Formula & System & Functional & Remark & Result \\
\hline
HNEt2 adsorbed on β-Si3N4(0001) with 6.0 NH2 and 6.0 NH per nm² & coverage 0.67 per nm², intact & rev-vdW-DF2//r2SCAN+rVV10 & not checked against measurements & adsorption energy (negative if bound) -0.44 eV \\
N(ads) on H-precovered Ru(0001) (fcc-site H, θ_H = 1 ML) & surface coverage 0.99 /nm² & r2SCAN+rVV10 & not checked against measurements; at best metastable, as a reacted form is lower in r2SCAN+rVV10; a bond of the surface opens & adsorption energy (negative if bound) -4.06 eV; adsorption energy (against half a free N2 molecule) 0.74 eV \\
GaMe3 adsorbed on chlorinated monoclinic HfO2(-111), with 2.3 terminal Cl and 6.9 bridging Cl per nm² & coverage 0.76 × 10¹⁴ cm⁻², molecular state & r2SCAN+rVV10 & not checked against measurements & adsorption energy (negative if bound) -0.51 eV \\
Ti(OMe)4 adsorbed on fluorinated α-Al2O3(0001), with 15.3 bridging F per nm² & coverage 0.73 × 10¹⁴ cm⁻², molecular state & rev-vdW-DF2//r2SCAN+rVV10 & not checked against measurements; counts from the monomer, though the vapour can be largely dimers & adsorption energy (negative if bound) -0.44 eV \\
XeF2 adsorbed on bare α-quartz SiO2(0001) with siloxane-bridge termination & coverage 0.70 × 10¹⁴ cm⁻², molecular state & r2SCAN+rVV10 & not checked against measurements & adsorption energy (negative if bound) -0.34 eV \\
SiMe2Cl2 adsorbed on bare Si(100), with buckled dimers (p(2×2)) & coverage 0.85 × 10¹⁴ cm⁻², molecular state & r2SCAN+rVV10 & this method missed its lab check; at best metastable, as a reacted form is lower in r2SCAN+rVV10 & adsorption energy (negative if bound) -0.60 eV \\
EtOH adsorbed on bare monoclinic WO3(001) & coverage 0.92 per nm², intact & ωB97M-V//r2SCAN+rVV10 & - & adsorption energy (negative if bound) -1.43 eV \\
SiMe3Cl adsorbed on bare Ge(100), with buckled dimers (p(2×2)) & coverage 0.78 per nm², intact & rev-vdW-DF2//r2SCAN+rVV10 & the same calculation in r2SCAN+rVV10 missed its lab check & adsorption energy (negative if bound) -0.51 eV \\
adsorbed Mo(C6H6)(CO)3 on Mo(110) & - & RPBE//rev-vdW-DF2 & the same calculation in rev-vdW-DF2 missed its lab check & adsorption energy (negative if bound) -2.67 eV; formation energy (against Mo(s), CH4(g), H2O(g) and H2(g)) 10.60 eV \\
CH3NCNCH3 adsorbed on Cl-precovered (5.4 nm⁻²) Si-terminated CoSi2(111) & cell cross-section 1.12 nm^2 & r2SCAN+rVV10//rev-vdW-DF2 & the same calculation in rev-vdW-DF2 missed its lab check on clean surfaces; the surface itself rearranges; the layer has a lower arrangement that the search missed & adsorption energy (negative if bound) -3.94 eV; change in adsorption energy from the clean surface (positive if weaker) -1.12 eV \\
HCHO on Si-terminated NbSi2(10-12) & - & RPBE//rev-vdW-DF2 & the same calculation in rev-vdW-DF2 missed its lab check; the surface itself rearranges & adsorption energy (negative if bound) -1.10 eV; formation energy (against CH4(g), H2O(g) and H2(g)) 1.27 eV \\
AlH2(N(CH3)2) on NiAl(110) terminated by both Al and Ni & - & RPBE//rev-vdW-DF2 & the same calculation in rev-vdW-DF2 missed its lab check & adsorption energy (negative if bound) -1.38 eV; formation energy (against Al(s), CH4(g), NH3(g) and H2(g)) 1.39 eV \\
iPrOH adsorbed on a free sheet of graphene & coverage 0.77 per nm², intact & r2SCAN+rVV10 & - & adsorption energy (negative if bound) -0.32 eV \\
SiH3(NMe2) adsorbed on AlN(0001), with NH2 on three in four of the top Al atoms and NH3 on the rest & coverage 1.00 × 10¹⁴ cm⁻², molecular state & rev-vdW-DF2//r2SCAN+rVV10 & not checked against measurements; the slab has an unscreened polarization field & adsorption energy (negative if bound) -0.46 eV \\
CpH adsorbed on Mo/N-terminated β-Mo2N(001) & - & r2SCAN+rVV10//rev-vdW-DF2 & the same calculation in rev-vdW-DF2 missed its lab check & adsorption energy (negative if bound) -2.99 eV; formation energy (against CH4(g) and H2(g)) 3.77 eV \\
SiH3(NMe2) adsorbed on bare rutile TiO2(110) & coverage 0.87 per nm², intact & RPBE-D3//r2SCAN+rVV10 & not checked against measurements; depends on the slab's thickness; at best metastable, as a reacted form is lower in r2SCAN+rVV10 & adsorption energy (negative if bound) -1.08 eV \\
HfCl4/fluorinated rutile-SnO2(110) (F_t 4.7 nm⁻², F_br 4.7 nm⁻²) & coverage 0.78 × 10¹⁴ cm⁻², molecular state & r2SCAN+rVV10 & not checked against measurements; partly dissociated, with a bond stretched by over 18%; depends on the slab's thickness; a bond of the surface opens & adsorption energy (negative if bound) -1.43 eV \\
AlMe2Cl adsorbed on bare monoclinic ZrO2(-111) & coverage 0.75 × 10¹⁴ cm⁻², molecular state & r2SCAN+rVV10 & not checked against measurements; counts from the monomer, though the vapour can be largely dimers & adsorption energy (negative if bound) -2.84 eV \\
SiH3F adsorbed on Si-terminated MnP-type RhSi(011) (axes b < a < c) & - & RPBE//rev-vdW-DF2 & the same calculation in rev-vdW-DF2 missed its lab check; some starts fell apart, so it may be short-lived & adsorption energy (negative if bound) -0.12 eV; formation energy (against HF(g), SiH4(g) and H2(g)) -1.10 eV \\
HfCp(NMe2)3 adsorbed on 4H-SiC(0001), with one OH on each top Si atom & coverage 1.02 × 10¹⁴ cm⁻², molecular state & HSE06-D3//r2SCAN+rVV10 & not checked against measurements; an idealized termination & adsorption energy (negative if bound) -0.80 eV \\
adsorbed SiHCl3 on an isolated S-deficient MoS2 monolayer, one out of every 16 upper-face S atoms being absent & coverage 0.72 × 10¹⁴ cm⁻², molecular state & ωB97M-V//r2SCAN+rVV10 & not checked against measurements & adsorption energy (negative if bound) -0.52 eV \\
TDMAHf/Ir(111) adsorption system (bare surface) & coverage 0.98 × 10¹⁴ cm⁻², molecular state & rev-vdW-DF2 & the same calculation in r2SCAN+rVV10 missed its lab check & adsorption energy (negative if bound) -3.41 eV \\
adsorbed SnCl4 on the NH-terminated TiN(111) surface, with NH groups occupying all of the next N positions & coverage 1.08 × 10¹⁴ cm⁻², molecular state & rev-vdW-DF2 & not checked against measurements; an idealized termination; at best metastable, as a reacted form is lower in r2SCAN+rVV10 & adsorption energy (negative if bound) -1.53 eV \\
BCl3 on clean Cu(111) & coverage 1.14 × 10¹⁴ cm⁻², molecular state & vdW-DF2 & the same calculation in r2SCAN+rVV10 missed its lab check & adsorption energy (negative if bound) -0.33 eV \\